Computed values

Ga₀.₅In₀.₅As/GaSb₀.₂₅As₀.₇₅ heterostructure, strained to InP (001); HSE06 + SOC; conduction-band offset (second layer minus the first layer) 0.240 eV; valence-band offset (first layer minus the second layer) -0.291 eV; calculated band gap Eg of the first layer 0.652 eV; calculated band gap Eg of the second layer 0.600 eV
cubic Ir (110) on top of orthorhombic Ag₂GeO₃ (001); r²SCAN+rVV10 with HSE06 band edges (remark: this method failed a lab check: a barrier's change between two metals on one substrate); Schottky barrier to the conduction band 0.26 eV; Schottky barrier to the valence band 0.98 eV
hexagonal Ta₂GaC (0001)/trigonal ZrS₂ (0001); r²SCAN+rVV10 (remark: this method failed a lab check: work of separation); work of interfacial separation 2.14 J m-2
Ti₅Si₃(0001)/Si₀.₅Ge₀.₅(111) interface with P substituted for Ge or Si, 2D concentration of 1.88×10¹⁴ atoms per cm²; HSE06 (remark: another sort of site lies lower; an idealized interface; the same calculation in r2SCAN failed its lab check); Schottky barrier height change for electrons relative to the clean interface -0.04 eV
C2/m TiO(001) on F-43m BeSe(110); r²SCAN+rVV10 with HSE06 band edges (remark: this method failed a lab check: a barrier's change between two metals on one substrate); Schottky barrier to the conduction band 0.94 eV; Schottky barrier to the valence band 2.39 eV
orthorhombic TiGe₂ (010) on top of rhombohedral KLaS₂ (0001); r²SCAN+rVV10 with HSE06 band edges (remark: this method failed a lab check: a barrier's change between two metals on one substrate); Schottky barrier to the conduction band 3.08 eV; Schottky barrier to the valence band 0.37 eV
orthorhombic IrGe (101) on top of hexagonal BeO (10-10); r²SCAN+rVV10 with HSE06 band edges (remark: this method failed a lab check: a barrier's change between two metals on one substrate); Schottky barrier to the conduction band 5.17 eV; Schottky barrier to the valence band 4.43 eV
Ge₀.₄₃₇₅Si₀.₅₆₂₅/Ge₀.₅₉₃₇₅Si₀.₄₀₆₂₅ heterostructure, strained to Si₀.₅Ge₀.₅ (001); HSE06 + SOC; conduction-band offset (second layer minus the first layer) 0.140 eV; valence-band offset (first layer minus the second layer) -0.140 eV; calculated band gap Eg of the first layer 0.955 eV; calculated band gap Eg of the second layer 0.955 eV
ML MoSSe (Se side down)/Ni (100) interface; r²SCAN+rVV10 with HSE06 band edges (remark: this method failed a lab check: a barrier's change between two contacts, against spectra); Schottky barrier to the conduction band 0.936 eV; Schottky barrier to the valence band 1.011 eV
cubic pyrochlore Ca₂Ta₂O₇ (110)/orthorhombic GeS (001); r²SCAN+rVV10 with HSE06 band edges; valence-band offset (film minus the substrate) -1.84 eV; conduction-band offset (film minus the substrate) 0.18 eV
rhombohedral Sb (0001)/tetragonal TeO₂ (101); r²SCAN+rVV10; minimum interfacial distance 3.28 Å; interface dipole potential -0.05 eV
hexagonal Nb₃Se₄ (10-10)/monoclinic TaS₃ (10-2); r²SCAN+rVV10; work of interfacial separation 1.21 J m-2; minimum interfacial distance 2.57 Å; work function of the film minus that of the substrate -1.15 eV
orthorhombic RuB₂ (001) on top of orthorhombic PdSe₂ (001); r²SCAN+rVV10 with HSE06 band edges (remark: this method failed a lab check: a barrier's change between two metals on one substrate); Schottky barrier to the valence band 0.42 eV
AcTe₂Se in bilayer form; r²SCAN+rVV10; interfacial normal stiffness 50.3 GPa/nm; tangential interface stiffness (Kt) 12.8 GPa/nm; gap between the layers' outermost nuclei 3.771 Å
hexagonal Pt₂Si₃ (0001)/orthorhombic ScAlN₂ (010) [wurtzite (10-10)]; r²SCAN+rVV10; minimum interfacial distance 1.77 Å; interface dipole potential 2.74 eV
R-3m PdCoO2(0001) on F-43m ZnS(111)A; r²SCAN+rVV10 (remark: this method failed a lab check: work of separation); work of interfacial separation 2.19 J m-2
face-centered cubic Au (100)/tetragonal Ba₂CaWO₆ (001); r²SCAN+rVV10; minimum interfacial distance 2.19 Å; interface dipole potential 2.54 eV
Mo2B on ZnSe(001); r2SCAN; specific interfacial energy 1.09 J m-2
wurtzite-derived Zn₂PN₃ (100)/B3 AlSb (110); r²SCAN+rVV10; work of interfacial separation 0.87 J m-2; minimum interfacial distance 1.86 Å; interface dipole potential -0.57 eV
ML GeS/AuAl₂ (111) interface; r²SCAN+rVV10 with HSE06 band edges (remark: the sheet didn't stay whole; this method failed a lab check: a barrier's change between two contacts, against spectra); Schottky barrier to the conduction band 0.984 eV; Schottky barrier to the valence band 1.416 eV
Immm Nb3B4(001) on P63/m Nb3S4(10-10); r²SCAN+rVV10; work of interfacial separation 2.94 J m-2; minimum interfacial distance 2.38 Å; work function of the film minus that of the substrate -1.13 eV
SiC (110) (F-43m)/cubic ZnS (110); r²SCAN+rVV10; work of interfacial separation 1.60 J m-2; minimum interfacial distance 1.87 Å; interface dipole potential 0.37 eV
largely disordered Pd₃Ca in contact with a-Al₂O₃, with 7 interfacial O atoms per nm²; r2SCAN (remark: a learned potential made the glass; this method failed its lab check); effective work function 4.897 eV
B2 PrCd (100)/chalcopyrite-type CuPN₂ (101); r²SCAN+rVV10 (remark: this method failed a lab check: work of separation); work of interfacial separation 3.82 J m-2
interface between Ni (111) and Sr₂TiO₄ (001); r²SCAN+rVV10 with HSE06 band edges; Schottky barrier to the conduction band 0.86 eV
In₀.₄₃₇₅Ga₀.₅₆₂₅As₀.₃₁₂₅P₀.₆₈₇₅/InP heterostructure, strained to InP (001); HSE06 + SOC; conduction-band offset (second layer minus the first layer) -0.049 eV; valence-band offset (first layer minus the second layer) 0.326 eV; calculated band gap Eg of the first layer 1.107 eV; calculated band gap Eg of the second layer 1.384 eV
TaNi₂Ga/c-BN (001) interface; r2SCAN; specific interfacial energy 4.41 J m-2
a-SiO₂/largely crystalline HfO₂ with a mixed TaO_x–CaO_x layer (75% Ta, 25% Ca); r²SCAN with HSE06's opening (remark: a learned potential made the glass); calculated slab band gap 4.738 eV
AlAs0.6875P0.3125/AlAs on GaAs(001); HSE06 + SOC; conduction-band offset (second layer minus the first layer) 0.147 eV; valence-band offset (first layer minus the second layer) -0.105 eV; calculated band gap Eg of the first layer 1.930 eV; calculated band gap Eg of the second layer 1.971 eV
C2/m CuAl(001) on Pca21 CoAsS(010); r²SCAN+rVV10 (remark: this method failed a lab check: work of separation); work of interfacial separation 1.71 J m-2
cubic ScPd₃ (100) on top of tetragonal LaCuOSe (102); r²SCAN+rVV10 with HSE06 band edges (remark: this method failed a lab check: a barrier's change between two metals on one substrate); Schottky barrier to the conduction band 1.29 eV; Schottky barrier to the valence band 1.33 eV
interface between La (001) and B-terminated HfB₂ (0001); r²SCAN+rVV10; work of separation (WoS) 4.40 J m-2; work of adhesion (capped at twice the metal surface energy) 1.68 J m-2; equilibrium contact angle 0 degrees; interface distance d_int 2.12 Å